Within rev-vdW-DF2, the reaction Ni(dmap)2* → Ni(CH3N(CH3)CHCH(CH3)O)(dmap)* + H* on Ni/Si-terminated NiSi(111) precovered with 2.6 Si per nm² (1.54 nm² cell, dmap: 1-dimethylamino-2-propoxide) (remark: this method missed its lab check on clean surfaces' barriers; the clean surface was searched harder than the layer; it binds differently on the clean surface) is found to have an ETS(covered) − ETS(clean), both relative to the gas phase of 2.91 eV.
An O atom (bonded to 3 In and 1 Ga; 3.74 Å from the defect) at an O vacancy (charge +2; the missing O was bonded to 2 In and 1 Ga; nearest metals Ga at 2.2 Å, In at 2.5 Å, Ga at 2.5 Å, In at 2.9 Å and In at 3.5 Å) in In-Ga-O in the amorphous phase (In:Ga at. ratio 1:2) was studied in DFT (r2SCAN) (remark: such values missed their lab check; a learned potential made the glass; the sign means little, as η is near 1), where its electric quadrupole coupling constant C_Q of the O-17 nucleus equals -2.26 MHz and its electric field gradient asymmetry parameter equals 0.94.
Within r2SCAN with semicore states, an O atom (bonded to 3 In and 1 Zn at 2.08 to 2.19 Å) in amorphous In-Ga-Zn-O (In:Ga:Zn = 1:2:1) (undefected host, quenched structure no. 7) (remark: such values missed their lab check; a learned potential made the glass) is found to have an electric quadrupole coupling constant C_Q of the O-17 nucleus of 4.48 MHz.
Within optB88-vdW//rev-vdW-DF2, the reaction AlH3(N(CH3)3)* → AlH3* + N(CH3)3* on Al/Rh-terminated RhAl(110) precovered with 5.9 Cl per nm² (1.01 nm² cell) (remark: the same calculation in rev-vdW-DF2 missed its lab check on clean surfaces' barriers; the layer rearranges into a higher form than its reference, and a lower one may exist; the barrier may be too high, as the path starts above the reactants' lowest state; only an estimate, as no saddle converged) is found to have a transition-state energy relative to the adsorbed reactant of 1.16 eV.
Within DFT (r2SCAN), an O atom (bonded to 1 In, 1 Ga and 2 Zn; 2.67 Å from the defect) at interstitial H (charge -1; as H on metal; nearest metals In at 1.7 Å, Zn at 2.7 Å, Zn at 2.9 Å, Ga at 3.3 Å and Ga at 3.8 Å) in amorphous In-Ga-Zn-O (In:Ga:Zn = 2:3:1) (remark: not checked against measurements; a learned potential made the glass; usually not the lowest form at this charge; includes a lasting rearrangement of the glass; without the cell's charged background, about 0.2 eV higher per unit of positive charge; with the core hole its sign may differ) is found to have an initial-state O 1s core-level binding energy shift relative to the O average in the defect-free film of 0.05 eV and an O 1s BE shift (initial state only, same atom, defective minus pristine) of -0.47 eV.
Within transition-state theory on r2SCAN+rVV10 with PBEsol's prefactor, an isolated Mn atom adsorbed at the B-type ledge of Pd(111) (triangular microfacet geometry) (remark: this method missed its lab check on barriers; the slab's magnetism may be an artefact) is found to have an interlayer mass-transport rate per path, hopping mechanism, downward, at 25 °C of 33 s⁻¹, an interlayer mass-transport rate per path, hopping mechanism, downward, at 100 °C of 5100 s⁻¹, an interlayer mass-transport rate per path, hopping mechanism, downward, at 250 °C of 1.6e+06 s⁻¹ and an interlayer mass-transport rate per path, hopping mechanism, downward, at 400 °C of 3.9e+07 s⁻¹.
Within LAK on r2SCAN geometries, an In atom (with a share of the trapped electrons; neighbours O at 2.20, 2.22, 2.27, 2.30 and 2.44 Å; nearest metal Ga at 2.93 Å; 2.07 Å from the defect) at an O vacancy (charge 0; the missing O was bonded to 1 In and 2 Ga; nearest metals Ga at 1.5 Å, In at 2.1 Å, Ga at 2.1 Å, In at 3.0 Å and In at 3.5 Å) in In-Ga-O in the amorphous phase (In:Ga at. ratio 2:1) (remark: such values missed their lab check, which had only other elements; a learned potential made the glass) is found to have a ¹¹⁵In C_Q of 161 MHz and an electric field gradient asymmetry parameter of 0.61.
Within optB86b-vdW on r2SCAN geometries, a Zn dopant on a Nb site in columbium carbide in Fm-3m, #225 (remark: not checked against measurements) is found to have a dissolution energy of Zn with elemental bulk Zn and Nb as reference states of 4.00 eV.
The band of the torsion of SiH2 bonded to Si (mixed with the rock of SiH2 bonded to Ge and Si; Ge-Si stretch of SiH2 bonded to Ge and Si; the higher in wavenumber of 2 such; one mode per cell) at the reacting site after the step Si2H6(g) → Si2H5* + H* (at the two atoms of one dimer (bare Si and bare Ge)) on adsorbate-free Si(001)-(2x1) (simulation cell of 2.4 nm²) was studied in r2SCAN+rVV10 (remark: not checked against measurements; the product may have lower forms), where its IIR per cell (E ⊥ surface) equals 1.3 km/mol.
A Cl atom (in Cl3OW; bonded to W, and to 3 Mo of the surface) of reacted WOCl4 (split into Cl3OW (on Mo) and Cl (on Mo)) on Mo(110) (clean surface) (coverage = 0.89/nm2) was studied in PBEsol ΔSCF on r2SCAN+rVV10 geometries (remark: not checked against measurements; other products may be lower), where its Cl 2p3/2 binding energy shift relative to Cl bonded to W in gas-phase WOCl4 (work function of the adsorbate-free surface added) equals -1.59 eV.
The reaction N-H* + N-Ta(NH2)4* → (N)2Ta(NH2)3* + NH3 (condensation; following N-H* + TaCl5 → N-TaCl4* + HCl and then N-TaCl4* + NH3 → N-TaCl3(NH2)* + HCl and then N-TaCl3(NH2)* + NH3 → N-TaCl2(NH2)2* + HCl and then N-TaCl2(NH2)2* + NH3 → N-TaCl(NH2)3* + HCl and then N-TaCl(NH2)3* + NH3 → N-Ta(NH2)4* + HCl; the grafted Ta is bonded to one N of the surface) on AlN(10-10) with NH2 on every surface Al and H on every surface N, one per atom (surface supercell of 0.93 nm²) was studied in ωB97M-V//r2SCAN+rVV10 (remark: not checked against measurements; a surface group had already gained or lost an atom, unlike in the equation; the starting fragment isn't quite the equation's), where its energy barrier measured from an intermediate equals 0.66 eV and its barrier for the back reaction out of an intermediate equals 0.54 eV.
An O atom (bonded to 2 In and 2 Zn at 1.95 to 2.47 Å) in In-Zn-O in the amorphous phase (In:Zn at. ratio 1:1) (undefected host, quenched structure no. 5) was studied in LAK on r2SCAN geometries (remark: such values missed their lab check; a learned potential made the glass), where its electric quadrupole coupling constant C_Q of the O-17 nucleus equals 4.13 MHz.
An Ir dopant on a Zn site in zinc telluride in F-43m, #216 was studied in r2SCAN+rVV10 with HSE06 band edges (remark: spin-orbit coupling matters here, and is left out; less sure for a partly filled d or f shell), where its charge-state transition level (+/0) referenced to the VBM equals 0.45 eV, its charge-state transition level (+/0) under the CBM equals 1.87 eV, its charge-state transition level (0/-) referenced to the VBM equals 1.35 eV and its charge-state transition level (0/-) under the CBM equals 0.97 eV.
Cr on Al's site in α-Al2O3 in R-3c (charge -1, spin 2, about C1 symmetry, nucleus: Al with 6 O at 1.81 to 1.99 Å, 3.2 Å from the atom with the most spin) was studied in r2SCAN on HSE06 geometries (remark: the isotropic part lacks core polarization), where its ²⁷Al Fermi contact coupling A_iso equals 3.23 MHz and its ²⁷Al anisotropic hyperfine constant b (A∥ = a + 2b) equals 0.64 MHz.
Within RPBE on rescaled r2SCAN geometries, a freestanding [100]-oriented nanowire, 0.47 nm in diameter, of hafnium disilicide in Cmcm, #63 (4 atoms per unit cell, composition HfSi3) (remark: this method missed its lab check on elements' work functions) is found to have an electron work function of 4.23 eV.
zinc blende GaN with Cr on 25% of the cation sites (stress-free, one quasi-random Ga36Cr12N48 cell) was studied in DFT (PBEsol) (remark: not checked against measurements), where its a lattice parameter equals 4.488 Å.